Calculated properties

Within r2SCAN, LaRh2Zn4 (space group P42/mnm) is found to have an electronic DOS at the Fermi energy of 0.35 per eV per atom.

Ag5OF4 (space group I4/m) was studied in r2SCAN, where its electronic DOS at the Fermi energy equals 0.45 per eV per atom.

CaYRhPt (space group P4mm) was studied in r2SCAN, where its electronic DOS at the Fermi energy equals 0.28 per eV per atom.

MgScZrS4 (space group Imma) was studied in r2SCAN, where its electronic DOS at the Fermi energy equals 0.37 per eV per atom.

Within r2SCAN, ordered ZnGa0.5Al4.5 (space group P4/mmm) is found to have an electronic DOS at the Fermi energy of 0.32 per eV per atom.

YSc3Cu2 (space group Pmc21) was studied in r2SCAN, where its electronic DOS at the Fermi energy equals 0.87 per eV per atom.

Within r2SCAN, AgAl6 (space group P-1) is found to have an electronic DOS at the Fermi energy of 0.36 per eV per atom.

Y3Rh2Ge7 (space group Cmmm) was studied in r2SCAN, where its electronic DOS at the Fermi energy equals 0.45 per eV per atom.

Within r2SCAN, Mg4Pt2Zn (space group R-3m) is found to have an electronic DOS at the Fermi energy of 0.35 per eV per atom.

Within r2SCAN, Ni8Pt6Al (space group P-1) is found to have an electronic DOS at the Fermi energy of 0.96 per eV per atom.

Within r2SCAN, Lu3Ga5 (space group Pnma) is found to have an electronic DOS at the Fermi energy of 0.45 per eV per atom.

Sr8Ag2Al (space group Cm) was studied in r2SCAN, where its electronic DOS at the Fermi energy equals 0.71 per eV per atom.

La2Pd4Ga5 (space group Fmmm) was studied in r2SCAN, where its electronic DOS at the Fermi energy equals 0.34 per eV per atom.

Within r2SCAN+rVV10, TaNiS3 (space group P21/m) is found to have an electronic DOS at the Fermi energy of 0.43 per eV per atom.

RhCu3Ga3 (space group P63/m) was studied in r2SCAN, where its electronic DOS at the Fermi energy equals 0.36 per eV per atom.

Within r2SCAN, FePd5S (space group P4/mmm) is found to have an electronic DOS at the Fermi energy of 0.47 per eV per atom.

Within r2SCAN, C15 GdFe2 (space group Fd-3m) is found to have an electronic DOS at the Fermi energy of 0.85 per eV per atom.

IrOF2 (space group Pca21) was studied in r2SCAN+rVV10, where its electronic DOS at the Fermi energy equals 0.37 per eV per atom.

Sr2NiIr3Ge4 (space group P-4m2) was studied in r2SCAN, where its electronic DOS at the Fermi energy equals 0.56 per eV per atom.

Within r2SCAN, CoRh2Se4 (space group C2/m) is found to have an electronic DOS at the Fermi energy of 0.020 per eV per atom.

Sc5SbSe4 (space group Immm) was studied in r2SCAN, where its electronic DOS at the Fermi energy equals 0.57 per eV per atom.

Within r2SCAN, La6CoPdPt2 (space group R3) is found to have an electronic DOS at the Fermi energy of 0.72 per eV per atom.

Within r2SCAN, PtAu6In (space group Amm2) is found to have an electronic DOS at the Fermi energy of 0.34 per eV per atom.

Ti3Si (space group Cmcm) was studied in r2SCAN, where its electronic DOS at the Fermi energy equals 0.43 per eV per atom.